Calculations on monoclinic HoYNBr<sub>3</sub> (C2/m) with r2SCAN+rVV10 shifted to the HSE06 gap (remark: 4f levels left out) yield an onset of direct absorption at 1 per μm of 3.36 eV, a calculated onset above band gap of 0.52 eV, an onset of direct absorption at 10 per μm of 4.87 eV, a direct absorption at 589 nm of 0.00 per μm and an efficiency of an ideal solar cell 0.5 μm thick by direct absorption of 1.3 %. With r2SCAN shifted to the HSE06 gap, we obtain for monoclinic Cs<sub>2</sub>MgBe<sub>2</sub>S<sub>4</sub> (C2/m) an onset of direct absorption at 1 per μm of 4.38 eV, a calculated onset above band gap of 0.58 eV, an onset of direct absorption at 10 per μm of 4.84 eV, a direct absorption at 589 nm of 0.00 per μm and an efficiency of an ideal solar cell 0.5 μm thick by direct absorption of 0.0 %. With r2SCAN shifted to the HSE06 gap, we obtain for monoclinic Ra<sub>2</sub>AmF<sub>8</sub> (C2/m) an onset of direct absorption at 1 per μm of 3.89 eV, a calculated onset above band gap of 0.43 eV, an onset of direct absorption at 10 per μm of 7.06 eV, a direct absorption at 589 nm of 0.00 per μm and an efficiency of an ideal solar cell 0.5 μm thick by direct absorption of 0.1 %. With r2SCAN+rVV10 shifted to the HSE06 gap, we obtain for triclinic C<sub>16</sub>H<sub>6</sub>AuCuF<sub>10</sub>N<sub>2</sub> (P1) an onset of direct absorption at 1 per μm of 3.73 eV, a calculated onset above band gap of 0.00 eV, an onset of direct absorption at 10 per μm of 3.84 eV, a direct absorption at 589 nm of 0.00 per μm and an efficiency of an ideal solar cell 0.5 μm thick by direct absorption of 0.5 %.